Computed values

orthorhombic ordered Ge₀.₇₅Si₀.₂₅O₂ (space group No. 71) was studied in LDA, where its electron band mass equals 0.31 m_0. Within PBEsol, trigonal Ge1 Si2 (space group No. 164) (+2% biaxial strain in (0001), no Poisson relaxation) is found to have an electron band mass of 0.28 m_0. Within WC, monoclinic La1 O4 Ta1 (space group No. 13) (uniaxial strain ε = -1% along [001]) is found to have an electron band mass of 1.52 m_0. tetragonal O6 Sn1 Sr2 Ti1 (space group No. 87) (+2.4% (001) biaxial strain) was studied in PBEsol, where its electron band mass equals 0.58 m_0.